First-principles data

## SiO₂ on 4H-SiC(0001) and (000-1), C atom (bonded to 3 Si at 1.77 to 1.79 Å; 2.4 Å from the defect's centre; 1.0 Å into the 4H-SiC from the interface at the Si face (0001) of 4H-SiC) at a Si vacancy with added 2 H (charge -2; 3.4 Å into the 4H-SiC from the interface at the Si face (0001) of 4H-SiC) in a stack
r2SCAN ΔSCF on HSE06 geometries results
remark: atoms' shifts narrowly missed their lab check; one small model of the interface
C 1s core-level shift relative to the same atom in the defect-free structure: -2.69 eV

## zinc oxide, N–Ag complex (N_O–Ag_Zn), in its lowest form at each charge
DFT-HSE06 results
remark: not checked against measurements
ΔE_form at ε_vol = -1.5% (hydrostatic), q = +2, EF at VBM: 334 meV
ΔE_form at ε_vol = +1.5% (hydrostatic), q = +2, EF at VBM: -342 meV
change in defect formation energy at -2% biaxial strain in the (001) plane for charge state +2, with the Fermi level at the VBM: 558 meV
change in defect formation energy at +2% biaxial strain in the (001) plane for charge state +2, with the Fermi level at the VBM: -686 meV
change in defect formation energy at -1% strain under uniaxial stress along [100] for charge state +2, most favorable orientation, Fermi level at the VBM: 107 meV
change in defect formation energy at +1% strain under uniaxial stress along [100] for charge state +2, most favorable orientation, Fermi level at the VBM: -66 meV

## 2H-WS2 (P63/mmc), C on S's site, 2H polytype, at the measured lattice, charge -2, C3v symmetry
DFT-r2SCAN results
average distance between the defect C atom and 3 neighboring W atoms: 2.028 angstrom
total spin magnetic moment: 0 Bohr magnetons

## (V_N + 2H) defect near the interface of Si₃N₄ on the polar surfaces of Al₀.₂₅Ga₀.₇₅N, 1.2 Å into the amorphous Si3N4 from interface 1, the metal face, (0001), of Al0.25Ga0.75N against Si3N4
TASK results
remark: one site in one model; a metastable level in HSE06; the defect moves or rebonds away from this site; the same calculation in HSE06 missed its lab check
E(+3/+2) − EV, with EV of Al₀.₂₅Ga₀.₇₅N: 1.73 eV

## clean Ir(111), ordered monolayer of the phosphonic acid C6H2F5O3P (R-PO(OH)2 → RPO3H* + ½ H2, R = pentafluorophenyl), 3.93 molecules per nm², 2 per cell
r2SCAN+rVV10 on rev-vdW-DF2 geometries results
remark: not checked against measurements
work function of the bare surface: 5.64 eV

## GaAs:Hf (F-43m, N_Hf = 6.9×10²⁰ cm⁻³, 3.12% of Ga sites), periodic array of neutral dopants, at the undoped r2SCAN lattice
DFT-r2SCAN results
remark: the same calculation in HSE06 missed its lab check; dopant states pin the Fermi level, so the carrier count is an estimate
Δm*_opt/m*_opt due to SOC (rigid-band undoped host, same electron count): -1 %

## reaction in which Br₂ in water oxidizes the aluminum–phosphorus bond of the AlP model cluster AlCl₂(H₂O)-PH₂, 3 further explicit waters, etchant at 1 mol/L, multistep oxidation
ωB97M-V/C-PCM//B3LYP-D4 results
remark: this method missed its lab check; rough, as its top isn't a saddle; the metal has fewer neighbors than in many solids, so may react far more easily than its film; the metal may hold too few waters; ωB97M-V's barriers on metals are below measured ones
Gibbs free energy of activation ΔG‡ at 25 °C for the greatest climb from the reactants or any previously reached minimum: 5.1 kJ mol⁻¹
common logarithm of the transition-state theory (TST) rate per bond per second in 1 molar etchant at 25 °C: 11.9

## reaction Sc(MeCp)2* + H* → Sc(MeCp)* + MeCpH* on Sc/Si-terminated ScSi(010) (axes c < a < b), MeCpH: 1-methylcyclopentadiene
rev-vdW-DF2 results
remark: the saddle is only one stage's, and another may be higher; DFT didn't follow the whole path
d(Sc–C) at the transition state for the bond being cleaved: 2.44 angstrom
forming C-H bond distance at the TS: 1.47 angstrom
absolute value of the transition-state imaginary frequency, frozen slab: 900 cm⁻¹
net Bader charge of the adsorbate at the transition state: -0.91 e
ZPE difference between transition state and initial state: -0.07 eV

## α-cristobalite SiO2(101) with 4.9 single silanols per nm², O atom (in C10H24N3O3W; bonded to 2 O) of the adsorbed product of the step O-W(NtBu)2(NMe2)* + O3 → O-W(NtBu)2(NMeCH2-OOOH)* (earlier: W(NtBu)2(NMe2)2 binds at O-H and loses NMe2 as HNMe2), coverage 0.61 per nm²
HSE06 ΔSCF on r2SCAN+rVV10 geometries results
remark: not checked against measurements; the product may have lower forms; less sure, as electrons probably drifted into a level that the hole pulls down
O 1s binding energy shift referenced to O bonded to 2 O in the free O₃ molecule: -6.49 eV

## solid Os(C6H8)(C6H6) (C6H8 has SMILES C1=CCCC=C1), molecular crystal, space group P212121, 4 formula units per primitive cell, hypothetical packing copied from the Ru analogue
r2SCAN+rVV10//rev-vdW-DF2 results
remark: the same calculation in rev-vdW-DF2 missed its lab check on differences between like compounds
latent heat of sublimation at 298 K: 102.9 kJ mol⁻¹

## short-circuited capacitor of (100)-oriented tetragonal Hf₀.₅Zr₀.₅O₂ (space group P42/nmc) with (110)-oriented iridium electrodes, 8 cation planes thick, ordered alloy, clamped to the polar phase's lattice, pseudocubic indices, fourfold axis in the plane along the polar phase's long axis, fcc Ir strained to fit the film, abrupt single-domain model
TASK on r2SCAN+rVV10 geometries results
remark: not checked against measurements
magnitude of E⊥ in the film: 0.1 MV/cm

## amorphous indium-zinc oxide (1:2 In:Zn), O atom (of a hydroxyl; neighbours In at 2.15 Å (which has 6 O), In at 2.16 Å (5 O); H at 1.005 Å; 1.01 Å from the defect) at interstitial H (charge +1; as a hydroxyl; nearest metals Zn at 2.2 Å, In at 2.5 Å, In at 2.7 Å, Zn at 2.8 Å and Zn at 2.9 Å)
r2SCAN with half a core hole results
remark: such values missed their lab check; a learned potential made the glass
O K-edge absorption onset shift relative to the same atom without the defect: 1.74 eV
O K-edge XAS spectral centroid relative to that of the same atom in the absence of the defect: 1.31 eV

## α-Al2O3 (R-3c), Ir on Al's site, charge -1, spin 1/2, about C1 symmetry, nucleus: O with 4 Al at 1.85 to 2.01 Å, 4.75 Å from the atom with the most spin
DFT-HSE06 results
smallest-magnitude principal value of the ¹⁷O hyperfine tensor: -4.58 MHz
intermediate-magnitude principal value of the ¹⁷O hyperfine tensor: -4.59 MHz
largest-magnitude principal value of the ¹⁷O hyperfine tensor: -7.62 MHz
core spin-polarisation contribution to A_iso(¹⁷O): 0.65 MHz

## protonolysis reaction SiCl₄(g) + HBr(g) → SiBrCl₃(g) + HCl(g)
transition-state theory with Eckart tunneling on PW6B95-D3(BJ)//ωB97X-D3(BJ) results
remark: the same calculation in ωB97M-V missed its lab check on rates
base-10 logarithm of the limiting high-pressure rate constant k∞ in cm³ molecule⁻¹ s⁻¹ at 100 °C: -35.9
base-10 logarithm of the limiting high-pressure rate constant k∞ in cm³ molecule⁻¹ s⁻¹ at 200 °C: -31.0
base-10 logarithm of the limiting high-pressure rate constant k∞ in cm³ molecule⁻¹ s⁻¹ at 300 °C: -27.8
base-10 logarithm of the limiting high-pressure rate constant k∞ in cm³ molecule⁻¹ s⁻¹ at 400 °C: -25.5

## AlCl2I adsorbed on Al-terminated NiAl(100)
rev-vdW-DF2 results
remark: some starts fell apart, so it may be short-lived
shortest bond from adsorbate Al to surface Al: 2.53 angstrom
minimum adsorbate–surface Cl–Al distance: 2.35 angstrom
minimum adsorbate–surface I–Al distance: 2.73 angstrom
largest Al-Cl bond length inside the adsorbate: 2.37 angstrom
Al–I bond length in the adsorbate: 2.77 angstrom

## an uncharged 180° domain wall in an SnS-type monolayer of SiTe, started between two rows, two walls per 10 cells
r2SCAN+rVV10 results
remark: not checked against measurements; the wall may be at a saddle, and functionals differ widely
domain wall thickness from the maximum gradient between adjacent rows: 7.6 angstrom
maximum polar displacement within a domain as a fraction of the single-domain value: 0.90